DFT results

DFT-r2SCAN predicts that Ta2Nb2AsN3 [Pmm2] (+1.6% isotropic strain within the (001) plane) has a lowest zone-centre optic mode frequency (negative when imaginary) of 84.52 cm⁻¹. HSE06+D3(BJ) predicts that TlIn3H4Se4 [P1] (remark: doubtful: the result may have an error that comes from the set-up or the analysis) has a lowest zone-centre optic mode frequency (negative when imaginary) of -89.73 cm⁻¹. SevenNet-0 (machine-learned potential) gives Si6CSn2Ge3 [C2] (+1.6% isotropic strain within the (001) plane) a lowest zone-centre optic mode frequency (negative when imaginary) of 72.17 cm⁻¹. SevenNet-0 (machine-learned potential) predicts that NaLaVO4 [P4/nmm] (-2.25% uniaxial strain along [001]) (remark: not the ground state) has a lowest zone-centre optic mode frequency (negative when imaginary) of 60.17 cm⁻¹. DFT-r2SCAN gives LaSc2LuO6 [P3m1] a lowest zone-centre optic mode frequency (negative when imaginary) of 68.07 cm⁻¹, an orientationally averaged electronic relative permittivity εr,∞ of 4.577, a direction-averaged n(0) of 2.139 and a ne − no of -0.056. DFT-PBEsol gives Ag2In [Cm] a lowest zone-centre optic mode frequency (negative when imaginary) of 60.66 cm⁻¹. DFT-r2SCAN gives Co4Si [I4/m] (under uniaxial strain of -0.5% in the [001] direction) a lowest zone-centre optic mode frequency (negative when imaginary) of 181.2 cm⁻¹. DFT-r2SCAN gives Ca6PtO8 [Fm-3m] a lowest zone-centre optic mode frequency (negative when imaginary) of 144.8 cm⁻¹, a κl,avg (300 K) of 12.38 W/mK and a mean κ_lat of the monoisotopic crystal at T = 300 K of 12.54 W/mK. MACE-MPA-0 (machine-learned potential) gives Pb2TiHfO6 [P4mm] a lowest zone-centre optic mode frequency (negative when imaginary) of -92.69 cm⁻¹. PET-OMat-S (machine-learned potential) predicts that V2GaC [P63/mmc] (+3.6% uniaxial strain along [11-20]) has a lowest zone-centre optic mode frequency (negative when imaginary) of 99.90 cm⁻¹. DFT-r2SCAN gives LuTaSe4 [P2/c] (under uniaxial strain of -2% in the [010] direction) a lowest zone-centre optic mode frequency (negative when imaginary) of 53.06 cm⁻¹. DFT-PBEsol predicts that BaIn2 [Fd-3m] has a lowest zone-centre optic mode frequency (negative when imaginary) of 64.80 cm⁻¹, a λe-ph of 0.672 and a mean free path le of conduction electrons at 300 K of 5.068 nm.